## amorphous InGaZnO₄ cooled from the melt at 3 K/ps, Zn atom (with a share of the trapped electrons; neighbours O at 1.93, 2.05 and 2.20 Å; nearest metal Ga at 2.39 Å; 4.01 Å from the defect) at interstitial H (charge -1; as a hydroxyl; nearest metals Ga at 2.4 Å, Zn at 2.5 Å, Zn at 2.6 Å, In at 2.7 Å and In at 2.8 Å)
r²SCAN results
remark: such values missed their lab check; a learned potential made the glass; metals trap two of the electrons, and in HSE06 such forms are almost never as stable as charge +1; includes a lasting rearrangement of the glass
⁶⁷Zn NMR quadrupolar coupling parameter C_Q: -25.0 MHz
η_Q: 0.78

## amorphous 2:1:1 indium-gallium-zinc oxide, Zn atom (bonded to 5 O; to 4 O without the defect; 2.45 Å from the defect) at interstitial H (charge +1; as a hydroxyl; nearest metals Zn at 2.5 Å, Ga at 2.5 Å, In at 2.6 Å, Ga at 2.7 Å and In at 2.8 Å)
LAK on r²SCAN geometries results
remark: such values missed their lab check; a learned potential made the glass
⁶⁷Zn NMR quadrupolar coupling parameter C_Q: -33.2 MHz

## indium zinc oxide (amorphous, 1 In per 5 Zn), Zn atom (bonded to 4 O; 3.91 Å from the defect) at interstitial H (charge -1; as H on metal; nearest metals Zn at 1.6 Å, Zn at 1.7 Å, Zn at 2.7 Å, Zn at 2.8 Å and In at 2.8 Å)
r²SCAN results
remark: such values missed their lab check; a learned potential made the glass; usually not the lowest form at this charge
⁶⁷Zn NMR quadrupolar coupling parameter C_Q: 22.2 MHz
η_Q: 0.45

## amorphous 3:1:2 indium-gallium-zinc oxide, Zn atom (bonded to 4 O; 4.00 Å from the defect) at an O vacancy holding one H (charge +1; as H on metal; the missing O was bonded to 1 In, 1 Ga and 2 Zn; nearest metals Zn at 2.0 Å, Zn at 2.0 Å, In at 2.5 Å, Ga at 2.9 Å and Ga at 3.2 Å)
HSE06 on r²SCAN geometries results
remark: such values missed their lab check; a learned potential made the glass
⁶⁷Zn NMR quadrupolar coupling parameter C_Q: 30.3 MHz

## amorphous 2:1:3 indium-gallium-zinc oxide, Zn atom (bonded to 6 O at 1.98 to 2.38 Å), quenched structure 2, no defects
r²SCAN with semicore states results
remark: such values missed their lab check; a learned potential made the glass
⁶⁷Zn NMR quadrupolar coupling parameter C_Q: 20.7 MHz

## indium zinc oxide (amorphous, 1 In per 1 Zn), Zn atom (bonded to 4 O at 1.93 to 1.98 Å), quenched structure 4, no defects
LAK on r²SCAN geometries results
remark: such values missed their lab check; a learned potential made the glass
⁶⁷Zn NMR quadrupolar coupling parameter C_Q: 18.3 MHz

## amorphous In-Ga-Zn oxide (In:Ga:Zn = 1:1:4), Zn atom (bonded to 4 O; 3.77 Å from the defect) at an O vacancy holding one H (charge +1; as H on metal; the missing O was bonded to 4 Zn; nearest metals Zn at 1.9 Å, Zn at 2.1 Å, Zn at 2.4 Å, Zn at 2.8 Å and Zn at 2.9 Å)
r²SCAN results
remark: such values missed their lab check; a learned potential made the glass
⁶⁷Zn NMR quadrupolar coupling parameter C_Q: 21.4 MHz
η_Q: 0.83

## amorphous Ga-Zn oxide (Ga:Zn = 1:5), Zn atom (bonded to 5 O at 2.05 to 2.18 Å), defect-free, quenched sample 1
r²SCAN results
remark: such values missed their lab check; a learned potential made the glass
⁶⁷Zn NMR quadrupolar coupling parameter C_Q: 15.6 MHz
η_Q: 0.75